{"formula": "amorphous In-Zn oxide (In:Zn = 1:2)", "case": "O atom (bonded to 1 In and 2 Zn; 3.42 Å from the defect) at an O vacancy holding two H (charge 0; as two H on metals; the missing O was bonded to 2 In and 2 Zn; nearest metals In at 2.1 Å, Zn at 2.2 Å, Zn at 2.4 Å, In at 2.8 Å and Zn at 3.0 Å)", "xc": "r2SCAN", "remark": "such values missed their lab check; a learned potential made the glass; includes a lasting rearrangement of the glass", "¹⁷O C_Q [MHz]": 4.79, "electric field gradient asymmetry parameter": 0.17}
{"formula": "amorphous In-Ga-Zn-O (In:Ga:Zn = 5:1:6)", "case": "In atom (bonded to 6 O; 3.97 Å from the defect) at interstitial H (charge -1; as H on metal; nearest metals Zn at 1.7 Å, Zn at 1.9 Å, In at 2.3 Å, Zn at 2.5 Å and Zn at 3.1 Å)", "xc": "r2SCAN", "remark": "not checked against measurements; a learned potential made the glass; usually not the lowest form at this charge; includes a lasting rearrangement of the glass; without the cell's charged background, about 0.2 eV higher per unit of positive charge; with the core hole its sign may differ", "initial-state indium 1s core-electron binding energy minus its mean value in the film without defects [eV]": 0.20, "change in the atom's initial-state In 1s binding energy on introducing the defect [eV]": -0.24}
{"formula": "SiHCl₃ on the Si-terminated RhSi(011) surface (MnP type, axes b < a < c) with a precoverage of 10.1 F per nm²", "case": "1.58 nm² cell", "xc": "rev-vdW-DF2", "remark": "this method missed its lab check on clean surfaces; the surface itself rearranges; the layer rearranges into a lower form than its reference; may include a further rebuilding of the surface", "adsorption energy, with more negative values meaning stronger binding [eV]": -0.43}
{"formula": "reactant complex of the gas-phase abstraction Rh(EtCp)(CO)2 + H → Rh(cyclo[C(CHCH3)CHCHCHCH])(CO)2 + H2", "case": "doublet", "xc": "ωB97X-D3(BJ)", "ΔS(298 K, 1 bar) relative to separated reactants [J/(mol K)]": -88.2, "internuclear distance R(Rh–H) of the additional bond between the two reactant fragments [angstrom]": 1.56, "Mayer bond order of the additional Rh–H bond between the two reactants": 0.84, "total Hirshfeld charge of the reactant 1 fragment [e]": 0.08, "α minus β electron population on the first reactant's atoms": 1.00}
{"formula": "gaseous Mn(OH)", "case": "name: hydroxomanganese", "xc": "G0W0@ωB97X-D3(BJ)//ωB97X-D3(BJ)", "remark": "not checked against measurements", "EB of occupied level 7 (numbered from the HOMO, degenerate levels grouped) [eV]": 15.8, "EB of occupied level 8 (numbered from the HOMO, degenerate levels grouped) [eV]": 16.6, "EB of occupied level 9 (numbered from the HOMO, degenerate levels grouped) [eV]": 29.2}
{"formula": "second transition state in the aqueous cleavage of the Si-O bond of Si(OH)2F-OH by water", "case": "3 further explicit waters, in pure water, associative path; at this point: 2 H transfers", "xc": "ωB97M-V/SMD//B3LYP-D4", "Wiberg bond order between the central Si and the leaving O": 0.71, "IAO partial charge of the central Si [e]": 1.91, "IAO partial charge of the leaving oxygen atom [e]": -0.92}
{"formula": "TiO₂ in the rutile structure with Ti partially replaced by Sc and P (1 and 1, respectively, in 16 formula units)", "case": "lowest arrangement found, stress-free, space group Cm, the ideal rutile cell's axes a ≤ b", "xc": "PBEsol", "remark": "not checked against measurements", "lattice parameter a [angstrom]": 4.573, "unit-cell edge length b [angstrom]": 4.573, "unit-cell edge length c [angstrom]": 2.939, "volume per formula unit [Å³]": 30.73}
{"formula": "TiO₂(101) (anatase, clean surface)", "case": "ordered monolayer of the phosphonic acid C6H6F9O3P (R-PO(OH)2 → RPO3H* + H*, R = 1H,1H,2H,2H-perfluorohexyl, H* on a surface anion), 2.07 molecules per nm², 2 per cell", "xc": "rev-vdW-DF2", "tail gauche bond count [per cell]": 0, "mean molecule–substrate bond count [per molecule]": 2, "average adsorbate–substrate bond length d(O–Ti) [angstrom]": 2.01}
{"formula": "Al(N(CH3)2)3 adsorbed on Al/Sc-terminated Al3Sc(111) precovered with 5.4 I per nm²", "case": "2.03 nm² cell", "xc": "rev-vdW-DF2", "remark": "a rough estimate, and no saddle", "energy barrier for the molecule to penetrate the adlayer, relative to the gas phase [eV]": 0.28}
{"formula": "reaction Co(acac)2* → Co(CH3C(O)CHC(CH2)O)(acac)* + H* on Si-terminated CoSi2(111) precovered with 4.0 CH3 per nm²", "case": "1.49 nm² cell, acac: acetylacetonate", "xc": "optB88-vdW//rev-vdW-DF2", "remark": "the same calculation in rev-vdW-DF2 missed its lab check on clean surfaces' barriers; the surface itself rearranges; it binds differently on the clean surface", "change in apparent activation energy relative to the clean surface, both measured from the gas phase [eV]": 0.55}
{"formula": "reaction NiCl2* + H* → NiCl* + HCl* on Ni-terminated δ-Ni2Si(100) (axes b < a < c) precovered with 11.5 H per nm²", "case": "1.05 nm² cell", "xc": "r2SCAN+rVV10//rev-vdW-DF2", "remark": "the same calculation in rev-vdW-DF2 missed its lab check on clean surfaces' barriers; an adsorbed state may be short-lived; the layer rearranges into a higher form than its reference, and a lower one may exist; the path's real top is probably higher; only an estimate, as no saddle converged", "transition-state energy relative to the separately adsorbed products [eV]": 0.74}
{"formula": "amorphous In-Ga-Zn-O (In:Ga:Zn = 2:1:1)", "case": "O atom (bonded to 4 In; to 3 In and 1 Ga without the defect; 2.25 Å from the defect) at an O vacancy (charge +2; the missing O was bonded to 2 In and 1 Ga; nearest metals In at 2.0 Å, In at 2.3 Å, Ga at 2.5 Å, In at 3.1 Å and In at 3.4 Å)", "xc": "HSE06 on r2SCAN geometries", "remark": "such values missed their lab check; a learned potential made the glass; includes a lasting rearrangement of the glass", "¹⁷O C_Q [MHz]": -1.04}
{"formula": "bixbyite In₂O₃", "case": "tellurium substitutional on oxygen, charge +1, spin 1/2, about C1 symmetry, nucleus: O with 4 In at 2.17 to 2.26 Å, 3.51 Å from the atom with the most spin", "xc": "DD-PBE0 on HSE06 geometries", "remark": "this charge is never the stable one", "isotropic ¹⁷O hyperfine constant A_iso [MHz]": -32.4, "¹⁷O dipolar hyperfine coupling T (A∥ = a_iso + 2T) [MHz]": -5.72, "¹⁷O quadrupolar coupling constant CQ [MHz]": 2.23, "Voronoi atomic spin population ρ [electrons]": 0.041}
{"formula": "reaction Rh(cod)(Cp)* + O* → Rh(cod)* + cyclo[CH(O)CHCHCHCH]* on Rh(100)", "case": "cod: 1,5-cyclooctadiene", "xc": "RPBE//rev-vdW-DF2", "remark": "this method puts whole depositions too far uphill", "ΔE_rxn (species adsorbed separately) [eV]": -1.13}
{"formula": "Ta4N3", "sg": "I4/mmm", "case": "interstitial Au, vacancy-ordered rock-salt structure", "xc": "RPBE on r2SCAN geometries", "remark": "not checked against measurements", "dissolution energy of Au, referenced to bulk Au [eV]": 5.89}
{"formula": "amorphous Al₂O₃ surface with an F coverage of 7.2 nm⁻²", "case": "ligand transfer F* + B(CH3)3 → CH3* + BF(CH3)2, which hands CH3 to a top Al atom (originally bonded to 2 O and 2 F), 1.11 nm² cell", "xc": "ωB97M-V//r2SCAN+rVV10", "remark": "not checked against measurements; one patch of a glass that a learned potential made; the surface is metastable, as it has a lower form", "energy of the lowest-energy bound state located relative to the separated reactants [eV]": -0.69, "ΔE_reaction, most strongly bound state found to noninteracting products [eV]": 0.90}
{"formula": "amorphous In-Ga-O with In:Ga = 1:1", "case": "O atom (bonded to 2 In and 1 Ga at 1.93 to 2.17 Å), defect-free, quenched sample 7", "xc": "LAK on r2SCAN geometries", "remark": "such values missed their lab check; a learned potential made the glass", "¹⁷O C_Q [MHz]": 5.63}
{"formula": "Ru substituting for Al at the Σ5 (210)[001] symmetric tilt grain boundary in CsCl-type RuAl", "case": "2.51 solute atoms per nm²", "xc": "PBEsol + Landauer transport", "remark": "the same calculation in r2SCAN missed its lab check on pure metals' clean boundaries; the functionals differ on the solute's moment; may not be converged; its magnetic state is unsure", "spin-up areal resistance [fΩ m²]": 3.70, "spin-down channel area-specific resistance [fΩ m²]": 3.70}
{"formula": "AlN(101̄0) with coadsorbed OH and H, one on each first-layer Al and N atom, respectively", "case": "Si atom (in Cl5Si2; bonded to 2 Cl and Si, and to O of the surface) of the adsorbed product of the step O-H* + Si2Cl6 → O-Si(SiCl3)Cl2* + HCl (SiCl3 = trichlorosilyl), coverage 1.08 per nm²", "xc": "HSE06 ΔSCF on r2SCAN+rVV10 geometries", "remark": "not checked against measurements; the surface is metastable, as it has a lower form; the product may have lower forms", "chemical shift ΔEb of the silicon 2p3/2 binding energy relative to silicon bonded to 3 chlorine atoms and to silicon in Si₂Cl₆ vapour [eV]": -1.74}
{"formula": "clean Si(100)-p(2×2) surface with asymmetric dimers", "case": "O atom (in ClMoO2; bonded to Mo, and to Si of the surface; one of 2 alike) of reacted MoO2Cl2 (split into ClMoO2 (on Si) and Cl (on Si)), coverage 0.85 per nm²", "xc": "PBEsol ΔSCF on r2SCAN+rVV10 geometries", "remark": "its lab check passed, but had no case like this; other products may be lower", "O 1s binding energy (referenced to the vacuum level of the adsorbate-free surface, calibrated to one measured line) [eV]": 535.78}
{"formula": "the aqueous equilibrium [Ru(C2O4)2(H2O)2]⁻ ⇌ [Ru(C2O4)2(OH)(H2O)]²⁻ + H⁺", "case": "ligand, in any protonation state: oxalate", "xc": "r2SCAN-D4/SMD//B3LYP-D4 with 12 explicit outer waters", "remark": "the same calculation in ωB97M-V/SMD missed its lab check; the method's mean absolute error on like measurements is 2.6 log units", "acidity constant pK_a at 25 °C": 6.6}
{"formula": "β-Si₃N₄(0001) surface with 6.0 OH and 6.0 NH groups per nm²", "case": "C atom (bonded to H, O and 2 C) of intact adsorbed AlMe2(OiPr), coverage 0.67 per nm²", "xc": "PBEsol ΔSCF on r2SCAN+rVV10 geometries", "remark": "not checked against measurements; the surface is metastable, as it has a lower form", "C 1s BE shift from gas-phase DMAI (reference atom: C bonded to H, O and 2 C) [eV]": -0.21}
{"formula": "tetragonal rutile SnO₂", "case": "zinc substitutional on tin, charge +2, spin 2, about C2v symmetry, nucleus: Sn with 6 O at 2.01 to 2.16 Å, 2.16 Å from the atom with the most spin, mean of 2 alike", "xc": "DD-PBE0 on HSE06 geometries", "remark": "a lower, rearranged state exists; the isotropic part lacks core polarization", "isotropic ¹¹⁹Sn hyperfine coupling constant A_iso [MHz]": 37.2, "A_dip(¹¹⁹Sn) (A∥ = A_iso + 2A_dip) [MHz]": 1.28}
{"formula": "amorphous Ga-Zn oxide (Ga:Zn = 2:1)", "case": "Ga atom (bonded to 4 O; 2.66 Å from the defect) at an O vacancy with one H 2.0 Å away (charge -1; as H on metal; the missing O was bonded to 2 Ga and 2 Zn; the metals nearest to the vacant site are Ga at 1.5 Å, Zn at 1.6 Å, Ga at 2.0 Å, Zn at 2.7 Å and Zn at 2.8 Å)", "xc": "r2SCAN", "remark": "not checked against measurements; a learned potential made the glass; metals trap two of the electrons; without the cell's charged background, about 0.2 eV higher per unit of positive charge; with the core hole its sign may differ", "initial-state gallium 1s core-electron binding energy minus its mean value in the film without defects [eV]": -0.07, "change in the atom's initial-state Ga 1s binding energy on introducing the defect [eV]": -0.07}
{"formula": "the second intermediate in the aqueous cleavage of the Si-N bond of Si(NH2)2-NH in the ring Si(NH2)2NH(SiH2NH)3 (a cluster model of silicon nitride) by HF with H3O⁺", "case": "3 further explicit waters, etchant at 1 mol/L, its parts already together, associative path; at this point: adduct", "xc": "ωB97M-V/SMD//B3LYP-D4", "Wiberg bond order between the central Si and the leaving N": 0.71, "IAO partial charge of the central Si [e]": 1.74, "IAO partial charge of the leaving nitrogen atom [e]": -1.18, "WBI of the newly formed Si–O bond": 0.75}
{"formula": "zinc-blende GaAs", "sg": "F-43m", "case": "Ga on As's site next to S on As's site, charge 0, Cs symmetry", "xc": "PBEsol at r2SCAN's lattice", "average distance between the defect S and its 4 neighbouring Ga atoms in a supercell of 64 lattice sites sampled at a single k-point [angstrom]": 2.474}
{"formula": "zincblende AlP", "case": "tantalum substitutional on aluminum, charge +2, no free-carrier scattering, 1e20 defects/cm³", "xc": "r2SCAN + T-matrix and Boltzmann transport", "remark": "this method missed its lab check on dopants that give free carriers", "mean phonon-defect scattering rate at 1 THz (mass perturbation only) [ns⁻¹]": 1.6, "mean phonon-defect scattering rate at 1.5 THz (mass perturbation only) [ns⁻¹]": 17, "mean phonon-defect scattering rate at 2 THz (mass perturbation only) [ns⁻¹]": 240, "mean phonon-defect scattering rate at 3 THz (mass perturbation only) [ns⁻¹]": 120, "mean phonon-defect scattering rate at 4 THz (mass perturbation only) [ns⁻¹]": 68, "mean phonon-defect scattering rate at 6 THz (mass perturbation only) [ns⁻¹]": 67}
{"formula": "zincblende GaP", "sg": "F4̄3m, cubic", "case": "palladium substitutional on gallium, net spin 3 μB at charge 0 and 2 μB at charge -1", "xc": "HISS", "remark": "the spin is unsure; such values missed their lab check", "vertical optical emission energy, conduction band to defect, charge 0 before capture [eV]": 1.43, "E_abs for electron photoemission to the conduction band from q = -1 (vertical) [eV]": 1.85, "vertical luminescence energy for valence-band hole capture, initial defect charge -1 [eV]": 0.70, "vertical photoionization energy for hole emission from charge state 0 [eV]": 1.11}
{"formula": "aqueous Si(SiH₃)₃-H + OH⁻ reaction (Si-H cleavage, Si cluster model)", "case": "no further explicit waters, etchant at 1 mol/L, associative path", "xc": "PBE0-D3(BJ)/SMD//B3LYP-D4", "remark": "this method missed its lab check; the change with temperature is unreliable; with so few waters the barrier may be far off", "decadic logarithm of the Eyring–Polanyi rate per bond in s⁻¹ at 80 °C with etchant at 1 mol dm⁻³": 6.1}
{"formula": "amorphous Ga₂O₃", "case": "O atom (bonded to 4 Ga; 3.79 Å from the defect) at interstitial H (charge -1; as H on metal; nearest metals Ga at 1.7 Å, Ga at 1.9 Å, Ga at 2.8 Å, Ga at 3.2 Å and Ga at 3.3 Å)", "xc": "r2SCAN", "remark": "not checked against measurements; a learned potential made the glass; usually not the lowest form at this charge; without the cell's charged background, about 0.2 eV higher per unit of positive charge; with the core hole its sign may differ", "initial-state oxygen 1s core-electron binding energy minus its mean value in the film without defects [eV]": 0.21, "change in the atom's initial-state O 1s binding energy on introducing the defect [eV]": -0.58}
{"formula": "hexagonal V₂AlC", "sg": "P6₃/mmc, hexagonal", "case": "palladium interstitial", "xc": "r2SCAN", "remark": "not checked against measurements", "dissolution energy of Pd, referenced to bulk Pd [eV]": 2.06}
{"formula": "H₂O* → OH* + H* on Ru(0001) precovered with 2.9 CH₂CHCH₂/nm²", "case": "1.02 nm² cell", "xc": "RPBE//rev-vdW-DF2", "remark": "any barrier to entering the layer is left out", "apparent activation energy relative to the gas-phase reactant [eV]": 0.83}